Relaxed structures from a DFT study of the aqueous equilibrium [Mo(H2O)6]³⁺ + C2H4NO2⁻ ⇌ [Mo(C2H4NO2)(H2O)4]²⁺ + 2 H2O; ligand, in any protonation state: glycinate

They can include metastable forms and fragments. Learned potentials proposed many of the starting structures.

A dissolved species (2 C, 12 H, 1 Mo, 1 N and 6 O atoms, charge +2, quartet), relaxed in B3LYP-D4 in a continuum of water:
22
pbc="F F F"
Mo 0.043 -0.242 0.481
N -1.015 0.567 -1.247
C -0.094 1.389 -2.072
C 1.086 1.893 -1.248
O 1.292 1.271 -0.118
O 1.806 2.8 -1.659
H -1.44 -0.167 -1.823
H -1.793 1.146 -0.914
H 0.322 0.762 -2.875
H -0.615 2.236 -2.538
O -1.391 -1.781 1.044
O 1.257 -0.884 2.173
O -1.009 1.134 1.751
O 1.037 -1.617 -0.834
H -1.062 -2.565 1.518
H -2.007 -2.107 0.365
H 0.859 -0.88 3.061
H 1.751 -1.719 2.095
H -1.472 0.782 2.531
H -0.536 1.934 2.041
H 1.046 -2.561 -0.6
H 1.935 -1.392 -1.135

A dissolved species (2 C, 14 H, 1 Mo, 1 N and 7 O atoms, charge +2, quartet), relaxed in B3LYP-D4 in a continuum of water:
25
pbc="F F F"
Mo 1.004 0.219 -0.888
N -3.007 -0.455 1.432
C -1.983 -1.382 1.975
C -0.645 -1.235 1.271
O 0.288 -1.975 1.631
O -0.589 -0.344 0.354
H -3.905 -0.575 1.921
H -2.725 0.53 1.536
H -2.348 -2.411 1.859
H -1.858 -1.173 3.047
O -0.343 1.631 -1.843
O 2.277 -1.205 0.115
O 0.591 -1.153 -2.285
O 1.576 1.749 0.628
O 2.694 0.877 -2.103
H 1.832 2.633 0.314
H 3.035 -0.83 0.596
H -0.328 -1.156 -2.595
H -0.434 1.563 -2.809
H 2.966 1.808 -2.044
H 0.953 1.895 1.36
H 2.654 0.665 -3.052
H 1.678 -1.635 0.799
H -3.175 -0.617 0.429
H -0.21 2.575 -1.648

A dissolved species (2 C, 12 H, 1 Mo, 1 N and 6 O atoms, charge +2, quartet), relaxed in B3LYP-D4 in a continuum of water:
22
pbc="F F F"
Mo 0.284 0.415 0.19
N -0.203 -1.694 -0.087
C -1.23 -1.849 -1.148
C -1.241 -0.647 -2.086
O -0.655 0.428 -1.632
O -1.806 -0.698 -3.176
H 0.65 -2.196 -0.354
H -0.526 -2.135 0.78
H -2.224 -1.897 -0.679
H -1.081 -2.773 -1.723
O 1.31 0.27 2.106
O 2.167 0.096 -0.795
O 0.671 2.558 0.259
O -1.599 0.672 1.187
H 1.106 -0.484 2.686
H 1.327 1.059 2.675
H 2.974 0.412 -0.352
H 2.238 0.357 -1.73
H 0.209 3.094 0.927
H 1.596 2.86 0.256
H -2.347 1.003 0.66
H -1.618 1.147 2.036

A dissolved species (2 C, 14 H, 1 Mo, 1 N and 7 O atoms, charge +2, quartet), relaxed in B3LYP-D4 in a continuum of water:
25
pbc="F F F"
Mo -0.428 0.047 1.615
N 1.051 0.043 -3.792
C 0.006 0.438 -2.816
C 0.396 0.057 -1.397
O 1.482 -0.523 -1.193
O -0.459 0.38 -0.509
H 1.955 0.492 -3.586
H 0.78 0.312 -4.748
H -0.934 -0.06 -3.089
H -0.142 1.524 -2.883
O -2.354 1.046 1.76
O -0.495 -0.229 3.606
O -1.429 -1.845 1.293
O 1.507 -0.862 1.393
O 0.527 1.975 1.875
H 1.212 -0.974 -3.789
H 1.681 -0.858 0.4
H -3.05 0.759 1.143
H -2.766 1.066 2.642
H 0.32 -0.564 4.009
H -1.177 -2.35 0.5
H -1.414 -2.474 2.035
H 1.594 -1.779 1.702
H 1.052 2.091 2.686
H 1.083 2.29 1.141

A dissolved species with 12 outer waters (2 C, 36 H, 1 Mo, 1 N and 18 O atoms, charge +2, quartet), relaxed in B3LYP-D4 in a continuum of water:
58
pbc="F F F"
Mo -0.091 0.475 -0.297
N -0.571 1.3 -2.268
C 0.492 2.225 -2.716
C 1.268 2.801 -1.54
O 1.15 2.141 -0.419
O 1.979 3.796 -1.663
H -0.707 0.55 -2.964
H -1.47 1.794 -2.209
H 1.218 1.669 -3.33
H 0.093 3.043 -3.331
O -1.461 -1.22 -0.274
O 0.618 -0.196 1.625
O -1.651 1.609 0.676
O 1.392 -0.732 -1.261
H -0.963 -2.084 -0.372
H -1.992 -1.23 0.562
H 0.054 -0.066 2.433
H 1.027 -1.099 1.672
H -2.277 0.987 1.126
H -1.309 2.208 1.404
H 1.099 -1.68 -1.264
H 2.274 -0.726 -0.785
O 3.617 -0.861 0.182
H 4.473 -1.018 -0.245
H 3.763 -0.139 0.852
O -2.85 -0.489 1.912
H -3.764 -0.652 2.188
H -2.326 -0.325 2.73
O 0.286 -3.132 -0.682
H 0.84 -3.21 0.125
H 0.225 -4.024 -1.101
O -0.985 0.375 3.704
H -0.723 0.183 4.617
H -0.913 1.352 3.586
O 1.989 2.97 1.991
H 2.399 3.849 1.98
H 1.752 2.773 1.048
O -0.632 2.918 2.751
H 0.335 3.037 2.565
H -0.967 3.777 3.048
O -3.339 -0.686 -2.254
H -2.752 -0.97 -1.516
H -4.109 -1.274 -2.218
O 3.974 1.026 2.079
H 3.269 1.717 2.113
H 3.959 0.609 2.953
O 1.9 -2.563 1.473
H 2.687 -2.134 1.06
H 2.224 -3.034 2.255
O -1.27 -0.957 -4.098
H -0.776 -1.746 -3.829
H -2.082 -0.97 -3.542
O -3.529 2.051 -1.553
H -3.571 1.1 -1.792
H -3.029 2.064 -0.717
O 0.134 -5.598 -1.849
H 0.378 -5.596 -2.788
H -0.756 -5.987 -1.83

A dissolved species with 12 outer waters (2 C, 36 H, 1 Mo, 1 N and 18 O atoms, charge +2, quartet), relaxed in B3LYP-D4 in a continuum of water:
58
pbc="F F F"
Mo -0.134 0.144 -0.865
N -0.873 0.858 -2.801
C 0.004 1.931 -3.323
C 0.768 2.63 -2.206
O 0.839 1.971 -1.082
O 1.305 3.722 -2.382
H -0.928 0.092 -3.493
H -1.826 1.215 -2.685
H 0.76 1.482 -3.987
H -0.557 2.672 -3.909
O -1.231 -1.731 -0.74
O 0.771 -0.358 1.026
O -1.777 1.108 0.134
O 1.45 -0.878 -1.867
H -0.609 -2.509 -0.776
H -1.761 -1.768 0.1
H 0.217 -0.249 1.843
H 1.22 -1.24 1.117
H -2.346 0.432 0.572
H -1.486 1.728 0.872
H 1.407 -1.852 -1.705
H 2.371 -0.56 -1.598
O -0.898 2.54 2.161
H 0.033 2.785 1.943
H -1.362 3.366 2.44
O 3.77 0.091 -1.155
H 3.76 0.401 -0.211
H 4.523 -0.517 -1.219
O 1.696 2.92 1.291
H 2.035 3.827 1.263
H 1.444 2.698 0.359
O -0.85 0.025 3.144
H -0.535 -0.082 4.054
H -0.933 0.999 2.986
O -2.929 -2.202 -2.925
H -2.398 -2.069 -2.11
H -3.203 -3.132 -2.9
O 3.705 1.006 1.422
H 3.009 1.705 1.441
H 3.345 0.293 1.973
O 0.83 -3.389 -1.011
H 1.257 -3.379 -0.118
H 0.895 -4.292 -1.355
O 1.769 -2.819 1.437
H 2.664 -2.957 1.782
H 1.141 -3.064 2.165
O -2.655 -1.152 1.449
H -3.497 -1.488 1.791
H -2.12 -0.871 2.226
O -0.132 -3.233 3.321
H -0.669 -2.427 3.255
H -0.747 -3.955 3.118
O -0.985 -1.409 -4.694
H -1.683 -1.813 -4.125
H -0.194 -1.946 -4.538
O -2.18 4.837 2.927
H -2.924 5.071 2.35
H -2.567 4.791 3.816

A dissolved species with 12 outer waters (2 C, 38 H, 1 Mo, 1 N and 19 O atoms, charge +2, quartet), relaxed in B3LYP-D4 in a continuum of water:
61
pbc="F F F"
Mo 0.293 -0.544 0.652
N -3.602 -1.683 2.594
C -2.587 -2.135 3.577
C -1.188 -1.927 3.013
O -0.222 -2.543 3.497
O -1.139 -1.097 2.045
H -4.553 -1.856 2.94
H -3.504 -0.666 2.38
H -2.749 -3.197 3.801
H -2.697 -1.556 4.505
O -1.108 0.923 -0.125
O 1.571 -2.034 1.522
O -0.445 -1.949 -0.666
O 1.057 0.944 2.062
O 1.784 0.147 -0.764
H 1.546 1.668 1.604
H 2.505 -1.75 1.761
H -0.943 -1.53 -1.385
H -1.423 0.711 -1.05
H 2.058 1.08 -0.56
H 0.332 1.36 2.611
H 1.47 0.107 -1.719
H 1.123 -2.34 2.352
H -3.463 -2.203 1.694
H -0.767 1.859 -0.197
O -0.473 3.013 -3.296
H 0.33 2.704 -3.77
H -1.024 2.208 -3.207
O -2.674 -3.158 0.381
H -1.851 -2.738 0.012
H -3.195 -3.426 -0.389
O 4.33 -1.025 -0.711
H 3.437 -0.626 -0.813
H 4.944 -0.363 -1.065
O -3.106 1.075 1.869
H -3.801 1.711 1.642
H -2.522 1.021 1.079
O -0.166 3.386 -0.647
H -0.65 4.175 -0.361
H -0.246 3.347 -1.641
O 1.763 1.912 -4.697
H 2.65 2.243 -4.479
H 1.703 1.981 -5.663
O -1.637 0.494 -2.694
H -0.776 0.102 -2.993
H -2.344 -0.034 -3.094
O 4.068 -1.313 1.978
H 4.125 -0.447 2.41
H 4.304 -1.149 1.029
O 0.895 -0.223 -3.202
H 1.328 0.33 -3.888
H 1.181 -1.161 -3.276
O 2.234 2.59 0.234
H 2.992 3.19 0.175
H 1.44 3.079 -0.102
O 1.406 -2.808 -2.466
H 1.059 -3.598 -2.905
H 0.743 -2.592 -1.754
O -0.991 1.851 3.507
H -1.019 2.806 3.668
H -1.803 1.65 2.983

A dissolved species with 12 outer waters (2 C, 38 H, 1 Mo, 1 N and 19 O atoms, charge +2, quartet), relaxed in B3LYP-D4 in a continuum of water:
61
pbc="F F F"
Mo 1.068 -0.854 0.259
N -3.063 -1.479 1.973
C -2.216 -2.443 2.71
C -0.789 -2.418 2.185
O -0.035 -3.391 2.379
O -0.473 -1.348 1.566
H -4.047 -1.508 2.318
H -2.707 -0.506 2.056
H -2.637 -3.451 2.602
H -2.212 -2.18 3.778
O 0.006 0.95 -0.22
O 2.017 -2.729 0.821
O 0.059 -1.854 -1.233
O 2.115 0.209 1.852
O 2.671 -0.266 -1.062
H 2.713 0.901 1.471
H 2.887 -2.659 1.249
H -0.2 -1.241 -1.938
H -0.245 1.001 -1.196
H 3.095 0.578 -0.748
H 1.488 0.666 2.483
H 2.416 -0.157 -2.017
H 1.396 -3.148 1.487
H -3.048 -1.707 0.954
H 0.476 1.812 -0.04
O 1.189 3.345 -0.084
H 0.859 3.997 0.552
H 0.852 3.625 -0.977
O 5.963 3.098 0.346
H 6.179 3.602 -0.455
H 6.066 3.737 1.069
O 1.629 -2.95 -3.118
H 1.091 -3.528 -3.679
H 1.038 -2.697 -2.355
O 1.762 -0.27 -3.6
H 2.317 0.007 -4.345
H 1.729 -1.261 -3.631
O 0.242 3.741 -2.588
H -0.498 4.358 -2.691
H -0.141 2.845 -2.739
O -1.932 1.218 1.825
H -2.469 2.017 1.716
H -1.391 1.146 1.007
O 0.297 1.281 3.479
H -0.538 1.333 2.954
H 0.475 2.189 3.768
O -2.828 -0.369 -2.93
H -2.822 -0.982 -2.156
H -3.629 0.166 -2.824
O 3.489 1.907 0.256
H 4.359 2.37 0.288
H 2.791 2.585 0.108
O -2.573 -2.127 -0.773
H -1.576 -2.135 -0.858
H -2.861 -3.016 -1.029
O -0.524 1.09 -2.791
H 0.209 0.592 -3.222
H -1.362 0.581 -2.933
O -5.719 -1.636 2.995
H -6.024 -0.813 3.41
H -6.387 -1.826 2.317
